Calculated properties

Task: estimate the LDA result for a neutral Co-site vacancy (V_Co) in CoPtSi [F-43m, no. 216] (24-atom host supercell, chemical potentials taken from the elemental phases).
Answer: E_f 1.18 eV

Task: estimate the SevenNet-l3i5 (machine-learned potential) result for a neutral Ga-site vacancy (V_Ga) (site 4 of 5) in Ga7AlAs2Sb6 [Cm, no. 8] (32-atom host supercell, chemical potentials taken from the elemental phases).
Answer: E_f 1.21 eV

Q: What does PBEsol give for a neutral S interstitial in BaLaCuS2Se [Cmcm] (36-atom cell, from the pure elements)?
A: The E_f is 0.44 eV.

Q: What does PBEsol give for neutral antisite In on the Y sublattice (In_Y) (next to 2 In, 3 Te and 10 Y) in Y10In3Te3 [P-62m, no. 189] (32-atom host supercell, chemical potentials taken from the elemental phases)?
A: The E_f is 1.06 eV.

Q: What does PBEsol give for a neutral interstitial Cu atom (Cu_i) in InGa2Al2P5 [I-4m2, no. 119] (30-atom host supercell, chemical potentials taken from the elemental phases)?
A: The E_f is 1.71 eV.

Task: estimate the SevenNet-l3i5 (machine-learned potential) result for a neutral interstitial H atom (H_i) in alpha-gallium fluoride (32-atom host supercell, F-rich regime).
Answer: E_f 1.34 eV

Task: estimate the PBEsol result for a neutral Se-site vacancy (V_Se) (site 2 of 2) in Y4SiSe3 [I4/mmm, no. 139] (32-atom host supercell, chemical potentials taken from the elemental phases).
Answer: E_f 4.22 eV

Q: What does LDA give for a neutral Mg vacancy in RbMgBO3 [P213] (24-atom cell, from the pure elements) (remark: doubtful: it includes the strain energy of another functional's geometry)?
A: The E_f is 8.93 eV.

Q: What does PET-OMat-S+D3(BJ) (machine-learned potential) give for a neutral Sb-site vacancy (V_Sb) in ordered AlP0.8Sb0.2 [I-4, no. 82] (40-atom host supercell, chemical potentials taken from the elemental phases)?
A: The E_f is 3.28 eV.

Q: What does r2SCAN give for a neutral O-site vacancy (V_O) in cubic spinel copper chromite (28-atom host supercell, chemical potentials taken from the elemental phases)?
A: The E_f is 4.54 eV.

Q: What does r²SCAN+rVV10 give for a neutral Pt-site vacancy (V_Pt) (site 1 of 3) in Ca2Pt4AuSn3 [P-4m2, no. 115] (30-atom host supercell, chemical potentials taken from the elemental phases)?
A: The E_f is 1.41 eV.

Q: What does rev-vdW-DF2 give for neutral antisite Ga on the Rh sublattice (Ga_Rh) in Mg2RhGa [P6_3/mmc, no. 194] (32-atom host supercell, chemical potentials taken from the elemental phases) (remark: doubtful: it includes the strain energy of another functional's geometry)?
A: The E_f is 0.76 eV.

Task: estimate the rVV10 result for a neutral native S interstitial (S_i) in ZrSn4S7Se3 [P3m1, no. 156] (45-atom host supercell, chemical potentials taken from the elemental phases).
Answer: E_f 0.79 eV

Q: What does r²SCAN+D3(BJ)-ATM give for a neutral Ag-site vacancy (V_Ag) in AgZn4 [I4/mmm, no. 139] (25-atom host supercell, Ag-rich regime)?
A: The E_f is 0.48 eV.

Task: estimate the r²SCAN+D3(BJ) result for a neutral In-site vacancy (V_In) (10-fold site) in CaPd2In7 [I4/mmm, no. 139] (30-atom host supercell, chemical potentials taken from the elemental phases).
Answer: E_f 2.19 eV

Q: What does SevenNet-l3i5 (machine-learned potential) give for a neutral Au-site vacancy (V_Au) in TiAuAl2 [P4/mmm, no. 123] (32-atom host supercell, chemical potentials taken from the elemental phases)?
A: The E_f is 1.76 eV.

Q: What does r2SCAN give for a neutral Ga-site vacancy (V_Ga) (next to 3 As and 1 Sb) in Ga4PAs2Sb [Pm, no. 6] (32-atom host supercell, chemical potentials taken from the elemental phases) (remark: doubtful)?
A: The E_f is 2.57 eV.

Task: estimate the PBEsol result for neutral antisite As on the In sublattice (As_In) (site 7 of 7) in In7GaAsSb7 [Cm, no. 8] (48-atom host supercell, chemical potentials taken from the elemental phases).
Answer: E_f 1.22 eV

Q: What does r2SCAN give for neutral antisite Zr on the Bi sublattice (Zr_Bi) in Sc2Zr2BiAs [I4mm, no. 107] (30-atom host supercell, chemical potentials taken from the elemental phases)?
A: The E_f is 3.43 eV.

Q: What does MACE-MPA-0 (machine-learned potential) give for a neutral Zr-on-Pt antisite in ZrPtPdIn [F-43m] (32-atom cell, from the pure elements) (remark: doubtful)?
A: The E_f is 1.97 eV.

Task: estimate the PBEsol result for a neutral Si-site vacancy (V_Si) (next to 4 Mo, 5 Si and 1 W) in NbWMo2Si8 [I4/mmm, no. 139] (24-atom host supercell, chemical potentials taken from the elemental phases).
Answer: E_f 3.39 eV

Task: estimate the HSE06 result for neutral antisite Y on the La sublattice (Y_La) (site 1 of 3) in La5Y3Sb8 [R-3m, no. 166] (32-atom host supercell, chemical potentials taken from the elemental phases) (remark: doubtful: it includes the strain energy of another functional's geometry).
Answer: E_f 0.22 eV

Task: estimate the r2SCAN result for a neutral Te-site vacancy (V_Te) (site 2 of 4) in Hf2ZrSe2Te4 [P3m1, no. 156] (36-atom host supercell, chemical potentials taken from the elemental phases) (remark: doubtful: it includes the strain energy of another functional's geometry).
Answer: E_f 3.35 eV

Q: What does r²SCAN+SOC give for a neutral Ta-site vacancy (V_Ta) (site 1 of 2) in Ta3Sn [P4/mmm, no. 123] (32-atom host supercell, Sn-rich regime)?
A: The E_f is 2.38 eV.

Q: What does SOGGA give for neutral antisite Ta on the Cu sublattice (Ta_Cu) in TaPt9Cu2 [P4/mmm, no. 123] (24-atom host supercell, chemical potentials taken from the elemental phases) (remark: doubtful: it includes the strain energy of another functional's geometry)?
A: The E_f is -3.16 eV.

Q: What does r²SCAN+SOC give for a neutral Sn-site vacancy (V_Sn) (next to 3 Au and 3 Cu) in CoAu2CuSn4 [P3m1, no. 156] (32-atom host supercell, chemical potentials taken from the elemental phases) (remark: doubtful: it includes the strain energy of another functional's geometry)?
A: The E_f is 1.34 eV.

Q: What does PET-OMAD-S (machine-learned potential) give for a neutral Ga-on-Al antisite (site 2 of 4) in Ga3Al5As8 [Pmm2] (64-atom cell, from the pure elements)?
A: The E_f is 0.26 eV.

Q: What does r²SCAN-L give for neutral antisite Ir on the Al sublattice (Ir_Al) in Ir3InAl2 [P4/mmm, no. 123] (24-atom host supercell, chemical potentials taken from the elemental phases) (remark: doubtful: it includes the strain energy of another functional's geometry)?
A: The E_f is 3.57 eV.

Q: What does SOGGA give for a neutral Ti-site vacancy (V_Ti) in TiPbO4 [I4_1md, no. 109] (24-atom host supercell, chemical potentials taken from the elemental phases) (remark: doubtful: it includes the strain energy of another functional's geometry)?
A: The E_f is 15.23 eV.

Task: estimate the LDA result for a neutral K-site vacancy (V_K) in ordered Cs1.5K0.5S [P-4m2, no. 115] (24-atom host supercell, chemical potentials taken from the elemental phases) (remark: doubtful: it includes the strain energy of another functional's geometry).
Answer: E_f 2.56 eV

Q: What does r2SCAN give for a neutral Cr-on-Ta antisite (site 1 of 2) in Ti2CrTa3C6 [C2/m] (24-atom cell, from the pure elements) (remark: doubtful: it includes the strain energy of another functional's geometry)?
A: The E_f is 1.57 eV.

Q: What does r²SCAN+SOC give for a neutral Si-site vacancy (V_Si) (site 3 of 5) in SnSi5C4Ge2 [Pm, no. 6] (24-atom host supercell, chemical potentials taken from the elemental phases)?
A: The E_f is -1.10 eV.